| crystal | space group | method | modulus of rigidity [GPa] | tensile modulus [GPa] |
|---|---|---|---|---|
| monoclinic InNaSb | No. 12 | DFT (r2SCAN) | 10 | 26 |